DFT results

HSE gives orthorhombic NbSiTa [Fmmm] a mean atomic volume of 16.1 A^3/atom.